Simulation summary

We ran transition-state theory on rev-vdW-DF2//r²SCAN+rVV10 on RuO4 adsorbed on a full inhibitor layer of hexafluoroacetylacetone (enol) (bound by Hhfac + NH2* → C5HO2F6* + NH3; 1.7 per nm²), less one molecule per cell, on amorphous Si3N4 with surface densities of 4.3 NH2 and 4.3 NH per nm² (1.16 nm² cell, gas at 10 Pa) (remark: not checked against measurements; one patch of a glass that a learned potential made; the slab has a lower form; with estimated vibrations) and found that its base-10 logarithm of the equilibrium fractional coverage of the intact adsorbate at 250 °C, without reactions is -6.1.

When dicarbonyl(methylcyclopentadienyl)(nitrosyl)molybdenum adsorbed on a full inhibitor layer of bis(dimethylamino)dimethylsilane (bound by SiMe2(NMe2)2 → SiC4H12N* + C2H6N*; 1.1 per nm²), less one molecule per cell, on bare TiN(100) slab (1.78 nm² cell, gas at 10 Pa) is calculated with transition-state theory on optB88-vdW//r²SCAN+rVV10 (remark: not checked against measurements; its electronic state is in doubt; with estimated vibrations), the base-10 logarithm of the equilibrium fractional coverage of the intact adsorbate at 250 °C, without reactions is 0.0.

We ran transition-state theory on rev-vdW-DF2//r²SCAN+rVV10 on MoCl5 adsorbed on a full inhibitor layer of butylphosphonic acid (bound by BuPO3H2 + OH* → PC4H10O3* + H2O; 3.4 per nm²), less one molecule per cell, on a-SiO2 slab with 4.1 surface OH per nm² (1.45 nm² cell, gas at 10 Pa) (remark: not checked against measurements; one patch of a glass that a learned potential made; the slab has a lower form; with estimated vibrations) and found that its base-10 logarithm of the equilibrium fractional coverage of the intact adsorbate at 400 °C, without reactions is -2.5.

We ran transition-state theory on ωB97M-V//r²SCAN+rVV10 on tetrakis(tert-butoxo)hafnium adsorbed on a full inhibitor layer of aniline (bound by aniline + OH* → C6H6N* + H2O; 4.2 per nm²), less one molecule per cell, on a-HfO2 slab with 6.7 surface OH per nm² (1.19 nm² cell, gas at 10 Pa) (remark: not checked against measurements; crowded by its periodic images; one patch of a glass that a learned potential made; with estimated vibrations) and found that its base-10 logarithm of the equilibrium fractional coverage of the intact adsorbate at 250 °C, without reactions is -4.4.

We ran transition-state theory on r²SCAN+rVV10 on tricarbonyl(trimethylenemethane)ruthenium adsorbed on a full inhibitor layer of butanal (bound by butanal → C4H7O* + ½ H2; 4.0 per nm²) on clean W(110) (1.48 nm² cell, gas at 10 Pa) (remark: not checked against measurements; with estimated vibrations) and found that its base-10 logarithm of the equilibrium fractional coverage of the intact adsorbate at 250 °C, without reactions is -10.2.

When Hf(NO3)4 adsorbed on a full inhibitor layer of (dimethylamino)trimethylsilane (bound by SiMe3(NMe2) → SiC5H14N* + ½ H2; 1.9 per nm²) on clean Ru(0001) (1.57 nm² cell, gas at 10 Pa) is calculated with transition-state theory on rev-vdW-DF2//r²SCAN+rVV10 (remark: not checked against measurements; it binds more strongly between the inhibitors; the adsorbed precursor is ionized, so this holds only at about one per cell; with estimated vibrations), the base-10 logarithm of the equilibrium fractional coverage of the intact adsorbate at 250 °C, without reactions is -10.8.

We ran transition-state theory on r²SCAN+rVV10 on tricarbonyl(trimethylenemethane)ruthenium adsorbed on a full inhibitor layer of butanethiol (bound by BuSH + OH* → C4H9S* + H2O; 2.7 per nm²), less one molecule per cell, on amorphous TiO2 with 4.1 OH per nm² (1.46 nm² cell, gas at 10 Pa) (remark: not checked against measurements; one patch of a glass that a learned potential made; with estimated vibrations) and found that its base-10 logarithm of the equilibrium fractional coverage of the intact adsorbate at 250 °C, without reactions is -8.6.

We ran transition-state theory on r²SCAN+rVV10 on RuO4 adsorbed on a full inhibitor layer of methanethiol (bound by MeSH → CH3S* + ½ H2; 6.1 per nm²) on clean Cu(111) (1.48 nm² cell, gas at 10 Pa) (remark: not checked against measurements; the adsorbed precursor is ionized, so this holds only at about one per cell; with estimated vibrations) and found that its base-10 logarithm of the equilibrium fractional coverage of the intact adsorbate at 250 °C, without reactions is -3.1.